Calculated properties

crystal	system	theory	remark	log10 of the reverse rate constant in s⁻¹ (250 °C)
Cu(111) (clean surface)	reaction [C5H9O2]* + HfCl4 → Cl* + [C5H9O2]HfCl3* at a full inhibitor layer of pivalic acid (bound by tBuCOOH → C5H9O2* + ½ H2; 3.4 per nm²), 1.48 nm² cell, gas at 10 Pa	transition-state theory on optB88-vdW//r²SCAN+rVV10	not checked against measurements; a chelated product may be lower; a product has no bond to the surface, and might desorb; from a constrained structure, not a true saddle; the top may be a constrained point on the way into the layer; with estimated vibrations	1.5